Computed values

compound	case	functional	remark	result
methylated a-SiO2 slab modeling SiOCH, bearing 2.8 Si-CH3 groups and 1.4 OH groups per nm²	trichloro(propyl)silane adsorbed, 1.45 nm² cell	optB88-vdW//r²SCAN+rVV10	not checked against measurements; one patch of a glass that a learned potential made; the slab may have a lower form	molecular adsorption energy (negative if bound) -0.89 eV
amorphous InGaZnO4 (cooled at 3 K/ps)	Zn atom (neighbours O at 1.93, 1.95 and 2.03 Å; H at 1.65 Å; nearest metal Zn at 2.54 Å; 1.65 Å from the defect) at an O vacancy holding two H (charge 0; as two H on metals; the missing O was bonded to 1 In, 1 Ga and 1 Zn; nearest metals Zn at 2.1 Å, In at 2.1 Å, Zn at 2.7 Å, Ga at 3.0 Å and Ga at 3.1 Å)	LAK on r²SCAN geometries	such values missed their lab check; a learned potential made the glass	quadrupole coupling C_Q of ⁶⁷Zn -14.1 MHz; field-gradient asymmetry η 0.69
monoclinic HfO2(-111) hydroxylated to 2.3 bridged and 2.3 terminal OH groups/nm²	Hf atom (in C12H30HfN3; bonded to 3 N and C, and to 2 O of the surface) of the adsorbed product of the step O-H* + Hf(NEt2)4 → O-Hf(NEt2)3* + HNEt2, coverage 0.76 per nm²	PBEsol ΔSCF on r²SCAN+rVV10 geometries	not checked against measurements; the product may have lower forms; less sure for a transition metal in a compound	core-level Hf 4f7/2 binding-energy shift (relative to Hf bonded to 4 N in gaseous Hf(NEt2)4) 0.56 eV